Crystal  Symmetry  Functional  Remark  net magnetic moment μ [Bohr magnetons per atom]
LiMnAl2  P4/mmm  DFT (r2SCAN)  -  0.00
SrNi4B  Imma  DFT (r2SCAN)  the magnetic order is undecided  0.07
Ho5Ru2Te2  Cmce  r2SCAN+rVV10  4f moments left out  0.00
In14Ga13Sb2P27  R3  r2SCANh  -  0.00
PbIn15O24  P1  hybrid DFT (HSE06)  -  0.00
V6MoSe14  P63/m  r2SCAN+D4  -  0.00
Ba3Sr3Sc2Ir2O12  R32  DFT (r2SCAN)  -  0.00
BiAs3O6  P-1  hybrid DFT (HSE06)  -  0.00
K28H26O  Cm  r2SCAN+rVV10  -  0.00
Sc7C5  C2/m  DFT (r2SCAN)  -  0.00
MnCr3O6  P21  DFT (r2SCAN)  -  0.00
Y3RuO7  C2221  DFT (r2SCAN)  -  0.00
K2CuCrF6  Fm-3m  r2SCAN+U  -  0.00
SnSi35C36  P3m1  HSE06+D3  -  0.00
NaCa2NiCl3  P4/mmm  r2SCAN+rVV10  -  0.00
MgCd2BeS4  Pc  hybrid DFT (HSE06)  -  0.00